Calculated properties

L12 Ni3Si, under biaxial strain of +1% in the (110) plane by GFN1-xTB (tight binding) → mean atomic volume 12.8 Å³ per atom